CaZn2 (space group P6/mmm); DFT (r2SCAN); minimum Zn–Zn interatomic distance: 2.56 Å; minimum Ca–Zn interatomic distance: 3.18 Å
WCrSi4 (space group P4/mmm); DFT (r2SCAN); minimum Si–Si interatomic distance: 2.40 Å; minimum Cr–Si interatomic distance: 2.50 Å; minimum W–Si interatomic distance: 2.59 Å
Pt₃Ga₂Sn (space group P2₁/m, #11); DFT (r2SCAN); minimum Pt–Ga interatomic distance: 2.47 Å; minimum Pt–Sn interatomic distance: 2.65 Å
ZrTi₂Ni (space group Cmcm, #63); DFT (r2SCAN); minimum Ti–Ni interatomic distance: 2.36 Å; minimum Zr–Ni interatomic distance: 2.69 Å
FrHgF₄ (space group C2/c, #15); DFT (r2SCAN); minimum Hg–F interatomic distance: 2.04 Å; minimum Fr–F interatomic distance: 3.04 Å
BaMgMnF₇ (space group P2₁/c, #14); r²SCAN+U; minimum Mn–F interatomic distance: 1.81 Å; minimum Mg–F interatomic distance: 1.89 Å; minimum Ba–F interatomic distance: 2.59 Å
C₁₆H₁₄Cl₃N₃O (space group P1̄, #2); r²SCAN+rVV10; minimum H–O interatomic distance: 0.98 Å; minimum H–N interatomic distance: 1.03 Å; minimum C–H interatomic distance: 1.08 Å; minimum C–N interatomic distance: 1.29 Å; minimum C–C interatomic distance: 1.37 Å; minimum C–Cl interatomic distance: 1.73 Å
Na3Ca2PuO6 (space group C2/m); r²SCAN+U; minimum Pu–O interatomic distance: 2.14 Å; minimum Ca–O interatomic distance: 2.35 Å; minimum Na–O interatomic distance: 2.44 Å
BiCmO₂Cl₂ (space group P4mm, #99); DFT (r2SCAN); minimum Bi–O interatomic distance: 2.29 Å; minimum Cm–O interatomic distance: 2.36 Å; minimum Cm–Cl interatomic distance: 3.01 Å
Zr₂Pd₃Cu (space group P4mm, #99); DFT (r2SCAN); minimum Pd–Cu interatomic distance: 2.75 Å; minimum Zr–Pd interatomic distance: 2.75 Å
CsPb₃Br₇ (space group C2/m, #12); r²SCAN+rVV10; minimum Pb–Br interatomic distance: 2.99 Å; minimum Cs–Br interatomic distance: 3.49 Å
CsYBeF6 (space group P21/m); DFT (r2SCAN); minimum Be–F interatomic distance: 1.55 Å; minimum Y–F interatomic distance: 2.26 Å; minimum Cs–F interatomic distance: 2.96 Å
PbCdIn₂Br₆ (space group P4mm, #99); r²SCAN+rVV10; minimum Cd–Br interatomic distance: 2.56 Å; minimum Pb–Br interatomic distance: 2.85 Å; minimum In–Br interatomic distance: 3.31 Å
Sc₂SnC MAX phase; DFT (r2SCAN); minimum Sc–C interatomic distance: 2.29 Å; minimum Sc–Sn interatomic distance: 3.16 Å
LaPd₅Au₂ (space group I4/mmm, #139); DFT (r2SCAN); minimum Pd–Au interatomic distance: 2.79 Å; minimum La–Pd interatomic distance: 2.94 Å; minimum Pd–Pd interatomic distance: 2.94 Å
Ba6AuP2N (space group P21/c); r²SCAN+rVV10; minimum Ba–N interatomic distance: 2.66 Å; minimum Ba–P interatomic distance: 3.20 Å; minimum Ba–Au interatomic distance: 3.21 Å